{"compound": "Sc3Si5 on silicon(001)", "method": "r2SCAN with HSE06 band edges", "Schottky barrier Φ_n [eV]": 0.0431, "Schottky barrier Φ_p [eV]": 1.08}
{"compound": "silver(100) [Fm-3m] on lithium fluoride (100) [Fm-3m]", "method": "r2SCAN+rVV10 with HSE06 band edges", "remark": "this method failed a lab check: a barrier's change between two metals on one substrate", "Schottky barrier Φ_n [eV]": 5.67, "Schottky barrier Φ_p [eV]": 6.18}
{"compound": "LiGa(110) [Fd-3m] on MgSe2(100) [Pa-3]", "method": "r2SCAN+rVV10 with HSE06 band edges", "remark": "this method failed a lab check: a barrier's change between two metals on one substrate", "Schottky barrier Φ_n [eV]": 1.47, "Schottky barrier Φ_p [eV]": 1.19}
{"compound": "erbium arsenide (100) [Fm-3m] on calcium sulfide (100) [Fm-3m], lattice match 2", "method": "r2SCAN+rVV10 with HSE06 band edges", "remark": "this method failed a lab check: a barrier's change between two metals on one substrate; 4f levels left out", "Schottky barrier Φ_n [eV]": 1.55, "Schottky barrier Φ_p [eV]": 1.84}
{"compound": "HfSiS/palladium diselenide monolayer contact", "method": "r2SCAN+rVV10 with HSE06 band edges", "remark": "this method failed a lab check: a barrier's change between two contacts, against spectra", "Schottky barrier Φ_n [eV]": 0.996, "Schottky barrier Φ_p [eV]": 1.25}
{"compound": "gold(100) [Fm-3m] on strontium hafnate (010) [Pnma]", "method": "r2SCAN+rVV10 with HSE06 band edges", "remark": "this method failed a lab check: a barrier's change between two metals on one substrate", "Schottky barrier Φ_n [eV]": 2.85, "Schottky barrier Φ_p [eV]": 2.90}
{"compound": "V3Sn(110) [Pm-3n] on strontium titanate (110) [Pm-3m]", "method": "r2SCAN+rVV10 with HSE06 band edges", "remark": "this method failed a lab check: a barrier's change between two metals on one substrate", "Schottky barrier Φ_n [eV]": 0.0881, "Schottky barrier Φ_p [eV]": 3.25}
{"compound": "V3B2(100) [P4/mbm] on SiC2N4(100) [Pn-3m]", "method": "r2SCAN+rVV10 with HSE06 band edges", "remark": "this method failed a lab check: a barrier's change between two metals on one substrate", "Schottky barrier Φ_n [eV]": 3.10, "Schottky barrier Φ_p [eV]": 2.46}